Formula & Symmetry & System & Theory & Remark & Result \\
\hline
LiBeAs & P4/nmm, No. 129 & +2.25% biaxial strain parallel to (110) & PBEsol+D3(BJ) & - & energy relative to the unstrained structure 3.797 meV atom⁻¹; mean in-plane normal stress in the tension-positive convention 1.924 GPa \\
SnSi2Ge3 & P3m1, No. 156 & ε_[0001] = +1%, uniaxial & SevenNet-l3i5 (machine-learned potential) & - & energy relative to the unstrained structure 0.642 meV atom⁻¹; uniaxial stress σ (positive in tension) 0.845 GPa \\
TiMoN2O2 & C2/m, No. 12 & -1% biaxial strain parallel to (010) & PBE & - & energy relative to the unstrained structure 2.744 meV atom⁻¹; mean in-plane normal stress in the tension-positive convention -3.479 GPa \\
KNb4O5F & P4/mmm, No. 123 & +5.4% shear deformation between [100] and [001] & PET-OMat-S (machine-learned potential) & - & energy relative to the unstrained structure 6.884 meV atom⁻¹; σ_shear 2.966 GPa \\
RuCuAl4 & P4/mmm, No. 123 & -0.75% biaxial strain parallel to (110) & PET-OMAD-S (machine-learned potential) & - & energy relative to the unstrained structure 0.948 meV atom⁻¹; mean in-plane normal stress in the tension-positive convention -1.333 GPa \\
SbGaSe2Te & - & two-dimensional crystal, under an in-plane biaxial strain of +0.5% & LDA & - & energy relative to the unstrained structure 0.342 meV atom⁻¹; average in-plane stress σ2D (+ tensile, − compressive) 0.507 N/m \\
β-tridymite silica & - & +1.2% biaxial strain parallel to (0001) & non-SCC DFTB (tight binding) & - & energy relative to the unstrained structure 4.269 meV atom⁻¹; mean in-plane normal stress in the tension-positive convention 3.492 GPa \\
ordered Ge0.625Si0.375 & P3m1, No. 156 & +1% biaxial strain parallel to (0001) & GFN1-xTB (tight binding) & - & energy relative to the unstrained structure 2.220 meV atom⁻¹; mean in-plane normal stress in the tension-positive convention 1.509 GPa \\
GaAl3Sb2As2 & Pm, No. 6 & ε_[010] = +2%, uniaxial & PBEsol & - & energy relative to the unstrained structure 2.730 meV atom⁻¹; uniaxial stress σ (positive in tension) 1.695 GPa \\
wurtzite InN & P63mc & +1% biaxial strain in the (11-20) plane, other dimensions held & PW91 & - & energy relative to the unstrained structure 2.572 meV atom⁻¹; mean in-plane normal stress in the tension-positive convention 2.457 GPa \\
OsRuAl4 & C2/m, No. 12 & +3.6% shear deformation between [010] and [100] & PBE & - & energy relative to the unstrained structure 9.839 meV atom⁻¹; σ_shear 6.252 GPa \\
Pb2HfTiO6 & Pmm2, No. 25 & -2% biaxial strain parallel to (001) & SevenNet-l3i5 (machine-learned potential) & - & energy relative to the unstrained structure 4.681 meV atom⁻¹; mean in-plane normal stress in the tension-positive convention -2.072 GPa \\
PtCu5 & C2/m & +1% uniaxial strain along [001], other dimensions held & PET-OMAD-S (machine-learned potential) & - & energy relative to the unstrained structure 0.932 meV atom⁻¹; uniaxial stress σ (positive in tension) 2.432 GPa \\
W3MoS2Se6 & Pm, No. 6 & ε_[010] = +3%, uniaxial & MACE-MPA-0+D3(BJ) (machine-learned potential) & - & energy relative to the unstrained structure 10.45 meV atom⁻¹; uniaxial stress σ (positive in tension) 5.370 GPa \\
Ga3AlAs3Sb & Cm, No. 8 & ε_[001] = -1.6%, uniaxial & PET-OMat-S (machine-learned potential) & - & energy relative to the unstrained structure 1.977 meV atom⁻¹; uniaxial stress σ (positive in tension) -1.530 GPa \\
sphalerite (zinc sulphide) & - & +1% biaxial strain parallel to (111) & PBE & - & energy relative to the unstrained structure 1.578 meV atom⁻¹; mean in-plane normal stress in the tension-positive convention 1.412 GPa \\
TiWO5 & Amm2 & -4.5% biaxial strain in the (100) plane, other dimensions held & PET-OMat-S (machine-learned potential) & - & energy relative to the unstrained structure 92.83 meV atom⁻¹; mean in-plane normal stress in the tension-positive convention -27.83 GPa \\
8H-silicon carbide & - & +1% biaxial strain parallel to (0001) & MEAM (force field) & - & energy relative to the unstrained structure 3.498 meV atom⁻¹; mean in-plane normal stress in the tension-positive convention 5.347 GPa \\
zinc blende cadmium telluride & - & -1.5% biaxial strain parallel to (001) & PBEsol & doubtful: the run may have ended in a false, metastable or unconverged electronic or spin state & energy relative to the unstrained structure 3.360 meV atom⁻¹ \\
Pb4SSe2Te & Cm, No. 8 & +0.75% biaxial strain parallel to (100) & MACE-MPA-0 (machine-learned potential) & - & energy relative to the unstrained structure 0.598 meV atom⁻¹; mean in-plane normal stress in the tension-positive convention 0.409 GPa \\
ordered HgS0.2Se0.8 & R3m, No. 160 & ε_[0001] = +2%, uniaxial & Stillinger-Weber (force field) & - & energy relative to the unstrained structure 2.141 meV atom⁻¹; uniaxial stress σ (positive in tension) 1.260 GPa \\
KLaSn2O6 & P4/mmm, No. 123 & +1.6% biaxial strain parallel to (001) & r2SCAN & - & energy relative to the unstrained structure 6.405 meV atom⁻¹; mean in-plane normal stress in the tension-positive convention 4.980 GPa \\
FeCoB2 & Pmn21, No. 31 & ε_[010] = +3%, uniaxial & CHGNet 0.3.0 (machine-learned potential) & - & energy relative to the unstrained structure 2.972 meV atom⁻¹; uniaxial stress σ (positive in tension) 3.859 GPa \\
W2MoN3 & P-6m2 & -3% uniaxial strain along [1-100] & MACE-MPA-0 (machine-learned potential) & - & energy relative to the unstrained structure 16.50 meV atom⁻¹; uniaxial stress σ (positive in tension) -18.56 GPa \\
ordered Ge0.5Si0.5O2 & P21, No. 4 & ε_[100] = +0.5%, uniaxial & MACE-MPA-0+D3(BJ) (machine-learned potential) & - & energy relative to the unstrained structure 0.054 meV atom⁻¹; uniaxial stress σ (positive in tension) 0.217 GPa \\
RbOs2O6 & Fd-3m & +2% biaxial strain in the (001) plane & PET-OMat-S (machine-learned potential) & - & energy relative to the unstrained structure 8.122 meV atom⁻¹; mean in-plane normal stress in the tension-positive convention 4.187 GPa \\
ZrTi3O8 & C2/m & -1% biaxial strain in the (001) plane & rigid-ion Morse (force field) & - & energy relative to the unstrained structure 2.688 meV atom⁻¹; mean in-plane normal stress in the tension-positive convention -3.942 GPa \\
ordered In0.5Al0.5Sb & P3m1, No. 156 & +5.4% shear deformation between [11-20] and [0001] & PBEsol & - & energy relative to the unstrained structure 5.531 meV atom⁻¹; σ_shear 1.025 GPa \\
BaSrTa2O6 & Amm2, No. 38 & ε_[100] = +1.6%, uniaxial & PBEsol & - & energy relative to the unstrained structure 2.532 meV atom⁻¹; uniaxial stress σ (positive in tension) 4.042 GPa \\
In4Al4P4Sb3As & R3m, No. 160 & -0.5% biaxial strain parallel to (0001) & PBE & - & energy relative to the unstrained structure 0.529 meV atom⁻¹; mean in-plane normal stress in the tension-positive convention -0.626 GPa \\
Mg3B2O6 & Pnnm & +1.5% biaxial strain in the (010) plane & PET-MAD-S 1.6 (machine-learned potential) & - & energy relative to the unstrained structure 4.075 meV atom⁻¹; mean in-plane normal stress in the tension-positive convention 4.600 GPa \\
Co3Al & P-3m1, No. 164 & ε_[11-20] = -2%, uniaxial & EAM (force field) & - & energy relative to the unstrained structure 0.830 meV atom⁻¹; uniaxial stress σ (positive in tension) -1.530 GPa \\